When Ga2CuLa (#65) is calculated with r²SCAN, the mean atomic volume is 20.4 Å³ per atom.
We ran HSE on CrMgLuS4 (#74) and found that its calculated minimum direct energy gap is 2.59 eV.
When the (0001) face of LaLiSe2 (#166) is calculated with r²SCAN (remark: may be polar), the surface energy is 0.86 J/m2.
When SnNaP (#186) is calculated with HSE06+D3, the E_f is -0.38 eV/atom.